Simulation summary

Task: estimate the r²SCAN result for fluorite calcium difluoride (remark: doubtful).
Answer: Tr(κ$_{L}$)/3 at 300 K 10.97 W/mK and isotropic average of the lattice thermal conductivity tensor at 300 K in the absence of isotopic disorder 11.03 W/mK
In experiments on it, the thermal conductivity is 9.71 W/(m K) (298 K).

Task: estimate the PBEsol+DMFT result for YZrNi$_{4}$Al$_{2}$ intermetallic [P-6m2].
Answer: max. long-lived d moment (PM state) 0.046 Bohr magnetons, maximum instantaneous local moment of a d shell 1.005 Bohr magnetons and quasiparticle mass renormalisation 1.118

Task: estimate the PET-OMAD-S (machine-learned potential) result for BeCdSn$_{2}$Bi$_{4}$ intermetallic [I-4].
Answer: lowest Γ-point phonon frequency excluding acoustic modes (imaginary reported as negative) 28.99 cm⁻¹

Task: estimate the HSE06+D3(BJ) result for GeS$_{3}$SeSn [Pm].
Answer: cell volume per atom 20.9 Å^3/atom

Task: estimate the GGA-PBEsol result for SrCaAu$_{2}$P$_{2}$ (strontium calcium gold phosphide) [P-3m1].
Answer: cell volume per atom 21.3 Å^3/atom

Q: What does MACE-MPA-0 (machine-learned potential) give for Li$_{5}$CuO$_{4}$ (lithium copper oxide) [C2/m] (under biaxial strain of -1.5% in the (100) plane, other dimensions fixed) (remark: without LO-TO splitting)?
A: The top zone-centre optical mode is 609 cm⁻¹.

Q: What does PBE0 give for zinc blende cadmium(II) selenide (under uniaxial strain of -3% in the [110] direction) (remark: without LO-TO splitting)?
A: The top zone-centre optical mode is 169 cm⁻¹.
As measured, unstrained CdSe (zincblende, F-43m) has a zone-centre TO phonon of 169 cm⁻¹ (300 K).

Task: estimate the HSE result for Ba2LaBiO6 [C2/m] (-4.5% uniaxial strain along [010], other dimensions held).
Answer: lowest Γ-point phonon frequency excluding acoustic modes (imaginary reported as negative) 31.21 cm⁻¹

Task: estimate the r²SCAN result for Na$_{3}$S$_{2}$SbSe$_{2}$ [Fmm2].
Answer: direction-averaged optical dielectric constant 4.704 and direction-averaged n(0) 2.169

Q: What does MACE-MPA-0 (machine-learned potential) give for Sr$_{2}$Hf$_{3}$O$_{8}$ (strontium hafnium oxide) [C2/m] (remark: without LO-TO splitting)?
A: The top zone-centre optical mode is 618 cm⁻¹.

Task: estimate the r²SCAN result for Ba$_{2}$SSe$_{2}$ [P-1].
Answer: E$_{f}$ -1.84 eV atom⁻¹

Q: What does LC-ωPBE give for NaCaP (sodium calcium phosphide) [P4/nmm]?
A: The calculated min. direct gap is 6.701 eV.

Q: What does GGA-PBEsol give for As$_{2}$O$_{8}$PtSr [C2/m]?
A: The cell volume per atom is 13.6 Å^3/atom.

Q: What does PET-OMat-S (machine-learned potential) give for Al4PAs3 [Amm2]?
A: The Debye characteristic temperature from elastic data is 410.0 K.

Task: estimate the SG4 result for Sc2CuGa [P4/mmm].
Answer: cell volume per atom 17.6 Å^3/atom

Q: What does GGA-PBEsol give for cotunnite-type CaCl2 [Pnma]?
A: The direction-averaged optical dielectric constant is 3.514 and the direction-averaged n(0) is 1.875.
When CaCl2 (phase not stated) is measured, the refractive index is 1.52 (orthorhombic).

Task: estimate the r²SCAN result for LaAgPt$_{2}$Tl$_{2}$ intermetallic [Cccm].
Answer: D(E) averaged from about 0.4 eV below to about 0.4 eV above E$_{F}$ 0.611 states/eV per atom

Q: What does GGA-PBEsol give for BiLaO$_{2}$Te [I4mm]?
A: The lowest Γ-point phonon frequency excluding acoustic modes (imaginary reported as negative) is 54.24 cm⁻¹.

Task: estimate the HSE result for HfSn$_{2}$O$_{6}$ (hafnium tin oxide) [P-31m].
Answer: calculated min. direct gap 4.781 eV

Q: What does PET-OMat-S (machine-learned potential) give for BaNiZn [P-6m2] (remark: without LO-TO splitting)?
A: The top zone-centre optical mode is 172 cm⁻¹.

Task: estimate the rVV10 result for In$_{2}$SnF$_{4}$ (indium tin fluoride) [I4/mmm] (constrained to the In$_{2}$PbF$_{4}$ lattice).
Answer: average nearest-neighbor distance ⟨d$_{NN}$⟩ 2.503 Å and average distance from the Sn site to its 8 nearest neighbors 2.547 Å

Task: estimate the HSE result for F$_{6}$GeLiRb [P312] ([0001], [1-100] shear strain component = +2.4%).
Answer: calculated min. direct gap 8.758 eV

Task: estimate the r2SCAN+SOC result for Al$_{4}$NP$_{2}$Sb [P-4m2] (under biaxial strain of -1.6% in the (110) plane).
Answer: energy difference ΔE with respect to the unstrained lattice 4.931 meV per atom and mean in-plane stress σ$_{∥}$ (positive = tensile) -2.642 GPa

Task: estimate the r2SCAN+D3(BJ) result for Sb2Se2ICl [C2/m].
Answer: E$_{f}$ -0.52 eV atom⁻¹

Q: What does DD-r2SCANH give for orthorhombic potassium metaniobate (under biaxial strain of -1.6% in the (010) plane)?
A: The calculated min. direct gap is 5.129 eV.

Q: What does MACE-MPA-0 (machine-learned potential) give for TaMoIr$_{2}$ intermetallic [Pmmm] (remark: without LO-TO splitting)?
A: The top zone-centre optical mode is 196 cm⁻¹.

Task: estimate the GGA-PBEsol result for AgMg$_{2}$GaSe$_{4}$ (silver magnesium gallium selenide) [I-42m].
Answer: cell volume per atom 25.2 Å^3/atom

Task: estimate the GGA-PBEsol result for Ba$_{2}$BrInO$_{3}$ [P4/nmm] (remark: without LO-TO splitting).
Answer: top zone-centre optical mode 569 cm⁻¹

Q: What does N12 give for gold?
A: The D(E) averaged from about 0.2 eV below to about 0.2 eV above E$_{F}$ is 0.279 states/eV per atom, the mean carrier speed at the Fermi energy is 13.73 10⁵ m/s, the ħω_p (directional average) is 8.958 eV and the bulk resistivity × MFP, directional mean is 8.530 10⁻¹⁶ Ω m².
In experiments on it, the plasma energy is 8.83 eV (optical constants).

Task: estimate the GGA-PBEsol result for CdMnSe$_{2}$ (cadmium manganese selenide) [Pmm2] (remark: not the ground state).
Answer: magnetization M 1.25 μ_B/atom

Q: What does GGA-PBEsol give for Ba2BiO6 [Fm-3m]?
A: The longitudinal sound velocity v$_{l}$ (polycrystalline) is 3.021 km s⁻¹, the polycrystalline shear wave velocity is 1.015 km s⁻¹ and the Debye characteristic temperature from elastic data is 136.8 K.

Task: estimate the LDA result for HfIn intermetallic [P2$_{1}$/m] (constrained to the NbIn lattice).
Answer: D(E) averaged from about 0.2 eV below to about 0.2 eV above E$_{F}$ 0.826 states/eV per atom and mean carrier speed at the Fermi energy 3.337 10⁵ m/s